Computed values

Gd2Si2O7 [P-1] by r2SCAN → number of 5d electrons per gadolinium atom in filled states 1.1, mean energy of the filled gadolinium 5d states measured from the valence band edge -3.10 eV, number of 4f electrons per gadolinium atom in filled states 7.1, mean energy of the filled gadolinium 4f states measured from the valence band edge -2.47 eV, number of 3p electrons per silicon atom in filled states 0.9, mean energy of the filled silicon 3p states measured from the valence band edge -4.27 eV
YScCu4 [F-43m] by r2SCAN → number of 4d electrons per yttrium atom in filled states 2.5, DOS-weighted average of E − E<sub>F</sub> over occupied Y 4d states -2.32 eV, number of 3d electrons per scandium atom in filled states 1.8, DOS-weighted average of E − E<sub>F</sub> over occupied Sc 3d states -1.86 eV, number of 3d electrons per copper atom in filled states 9.7, DOS-weighted average of E − E<sub>F</sub> over occupied Cu 3d states -3.21 eV
NaGaOSe [Pmc21] by r2SCAN → number of 4s electrons per gallium atom in filled states 0.7, mean energy of the filled gallium 4s states measured from the valence band edge -5.95 eV, number of 4p electrons per gallium atom in filled states 1.2, mean energy of the filled gallium 4p states measured from the valence band edge -4.09 eV, number of 2p electrons per oxygen atom in filled states 5.0, mean energy of the filled oxygen 2p states measured from the valence band edge -2.60 eV
KEuSiS4 [P21] by r2SCAN → number of 3p electrons per sulfur atom in filled states 4.7, mean energy of the filled sulfur 3p states measured from the valence band edge -1.83 eV
Sc6Mg5Bi [Cmmm] by r2SCAN → number of 3d electrons per scandium atom in filled states 2.1, DOS-weighted average of E − E<sub>F</sub> over occupied Sc 3d states -1.07 eV, number of 6s electrons per bismuth atom in filled states 1.7, DOS-weighted average of E − E<sub>F</sub> over occupied Bi 6s states -11.71 eV, number of 6p electrons per bismuth atom in filled states 4.1, DOS-weighted average of E − E<sub>F</sub> over occupied Bi 6p states -3.42 eV
tetragonal YZrRu<sub>2</sub> [#123] by r2SCAN → number of 4d electrons per yttrium atom in filled states 2.1, DOS-weighted average of E − E<sub>F</sub> over occupied Y 4d states -2.14 eV, number of 4d electrons per zirconium atom in filled states 2.8, DOS-weighted average of E − E<sub>F</sub> over occupied Zr 4d states -2.19 eV, number of 4d electrons per ruthenium atom in filled states 7.4, DOS-weighted average of E − E<sub>F</sub> over occupied Ru 4d states -1.88 eV
hexagonal ScHf<sub>3</sub>Zr<sub>3</sub> [#176] by r2SCAN → number of 3d electrons per scandium atom in filled states 1.8, DOS-weighted average of E − E<sub>F</sub> over occupied Sc 3d states -1.24 eV, number of 5d electrons per hafnium atom in filled states 3.0, DOS-weighted average of E − E<sub>F</sub> over occupied Hf 5d states -1.57 eV, number of 4d electrons per zirconium atom in filled states 3.1, DOS-weighted average of E − E<sub>F</sub> over occupied Zr 4d states -1.39 eV
tetragonal TaFe<sub>9</sub>Al<sub>2</sub> [#123] by r2SCAN → number of 5d electrons per tantalum atom in filled states 4.1, DOS-weighted average of E − E<sub>F</sub> over occupied Ta 5d states -3.28 eV, number of 3d electrons per iron atom in filled states 6.8, DOS-weighted average of E − E<sub>F</sub> over occupied Fe 3d states -2.70 eV, number of 3p electrons per aluminum atom in filled states 2.6, DOS-weighted average of E − E<sub>F</sub> over occupied Al 3p states -4.06 eV